DFT results

formula & symmetry & case & method & remark & γ$_{surf}$ [J/m2] \\
\hline
intermetallic Co$_3$Zn & P4/mmm & (110) surface plane, 8.9 Å thick film & SOGGA & - & 2.54 \\
Cd$_3$S$_2$Se & Fdd2 & (010) surface plane, 18.8 Å thick film & SevenNet-l3i5 (machine-learned potential) & - & 0.31 \\
BaSrPdAg & F-43m & (110) surface, 10.8 Å film & MS1 & doubtful: it includes the strain energy of another functional's geometry & 0.41 \\
hafnium platinum oxide HfPt$_2$O$_6$ & P$\bar{3}$1m & (10$\bar{1}$1) surface plane, 12.5 Å thick film & SevenNet-0 (machine-learned potential) & - & 0.89 \\